DFT results

crystal, symmetry, case, theory, remark, result
(111)-oriented SrTiO3/BaZrO3 perovskite superlattice, -, "alternating layers 3 and 1 cation planes thick, mechanically free", LDA, not checked against measurements, ΔE vs. 0.75 SrTiO3 (perovskite) + 0.25 BaZrO3 (perovskite) 114.5 meV per formula unit
amorphous In-Ga-Zn oxide (In:Ga:Zn = 2:3:1), -, "O atom (bonded to 1 In, 1 Ga and 1 Zn; to 1 In and 2 Ga without the defect; 2.58 Å from the defect) at interstitial H (charge -1; as H on metal; nearest metals Ga at 1.6 Å, Zn at 1.7 Å, Ga at 2.5 Å, Ga at 3.0 Å and In at 3.0 Å)", LAK on r2SCAN geometries, "such values missed their lab check; a learned potential made the glass; usually not the lowest form at this charge; includes a lasting rearrangement of the glass; the sign means little, as η is near 1", C_Q (e²qQ/h) of ¹⁷O 3.83 MHz
germanium-doped InP (F-43m) with a dopant concentration of 6.1×10²⁰ atoms/cm³ (3.12% of the phosphorus replaced), -, "periodic dopant array, charge state q = 0, cell fixed to the undoped r2SCAN+rVV10 lattice, no SOC", r²SCAN, not checked against measurements, calculated E_g (undoped host) 1.083 eV
α-quartz SiO2, P3221, "As on Si's site next to a vacancy of O, charge -1", r²SCAN, such values missed their lab check; the frozen core may make Si's shifts 10 to 20% too large, "initial-state Si 2p BE shift vs. pristine bulk (one atom, 2.1 Å from defect center) -1.85 eV; initial-state Si 2p BE shift vs. pristine bulk (one atom, 3.3 Å from defect center) -0.87 eV; initial-state Si 2p BE shift vs. pristine bulk (one atom, 3.6 Å from defect center) -0.88 eV; initial-state Si 2p BE shift vs. pristine bulk (one atom at 3.9 Å from the defect center, lower-valued of 2 distinct environments there) -1.76 eV; initial-state Si 2p core-level binding energy shift relative to the pristine crystal for an atom 3.9 Å from the defect center (higher value of 2 inequivalent site types at that distance) -0.74 eV"
Pt(CH3)(CO)* dissociation into Pt(CH3)* and CO* on Pt(111), -, -, optB88-vdW//rev-vdW-DF2, the same calculation in rev-vdW-DF2 missed its lab check, transition-state energy relative to the adsorbed reactant 0.34 eV
bare RuAl(110), -, "surface Ru atom (bonded to 6 Al and 4 Ru, and to I of the adsorbate; 0.1 Å above the adsorbate-free surface's top heavy atom; one of 2 alike) beside intact adsorbed SiH2I2, coverage 1.00 per nm²", RPBE ΔSCF on r2SCAN+rVV10 geometries, "its lab check passed, but had no case like this; its calibration, in a metal, may not carry over; at best metastable, as a reacted form is lower", "Ru 3d5/2 BE (vs. E_F, one-point calibration to experiment) 278.81 eV"
natively oxidised tungsten (modelled by amorphous WO3 with 4.1 OH per square nanometre) against amorphous SiO2 with 4.1 OH per square nanometre, -, "initial uptake of HfCl4 with no inhibitor, precursor pressure of 10 Pa", transition-state theory on ωB97M-V//r2SCAN+rVV10 (no better than guessing on published processes), "r2SCAN+rVV10 missed its lab check on sticking probabilities; first steps on ideal surfaces, not a film's selectivity; one patch of a glass that a learned potential made; the slab has a lower form; this approach missed its lab check on selectivity", "lg of the uptake rate on surface-oxidised W relative to that on SiO2, at 150 °C 0.0; lg of the uptake rate on surface-oxidised W relative to that on SiO2, at 250 °C 0.0; lg of the uptake rate on surface-oxidised W relative to that on SiO2, at 350 °C 0.0"
gaseous CoCp(C2H4)⁺, -, "quartet, cation of: (cyclopentadienyl)(ethylene)cobalt", ωB97X-D3(BJ), -, minimum center–ligand bond length r(Co–C) 2.113 Å; max. central atom-ligand distance d(Co-C) 2.262 Å; C2H4-Co-Cp angle 148 degrees
buckled-dimer p(2×2) phase of the clean Si0.5Ge0.5 (100) face, -, "reaction SiHCl3 → SiHCl2* + Cl*, at a gas pressure of 10 Pa, in a 1.22 nm² simulation cell", transition-state theory on rev-vdW-DF2//r2SCAN+rVV10, this method missed its lab check on sticking probabilities; a lower path may exist; one random arrangement of the alloy, "Arrhenius E_a of the reaction from the adsorbed state at 250 °C 0.34 eV; log10 of the first-order rate constant for reaction of the adsorbed species, in s⁻¹, at 250 °C 8.6; log10 k_r (reverse reaction, k_r in s⁻¹) at 250 °C -4.8; log10 of the reaction probability at 250 °C -4.6"
the gas-phase dissociative ionization e⁻ + RhI(CO)3 → Rh(CO)3 + I⁺ + 2 e⁻, -, -, B2GP-PLYP-D3(BJ)//ωB97X-D3(BJ), "not checked against measurements; includes a large, rough spin-orbit shift", thermochemical threshold at 0 K 13.02 eV
gaseous HfI(NMe2)3⁻, -, "doublet, anion of: tris(dimethylamido)iodohafnium", ωB97X-D3(BJ), the ion is at best metastable, largest N–Hf–N bond angle 129 deg
Ru (elemental ruthenium), "P63/mmc, hexagonal", "freestanding 2.99-nm-thick (0001)-oriented thin film, 14 atomic layers thick, top surface covered by an ordered oxygen overlayer at 7.9 atoms nm⁻²", PBEsol on rescaled r2SCAN geometries, this method missed its lab check on elements' work functions, (Φ_top + Φ_bottom)/2 5.42 eV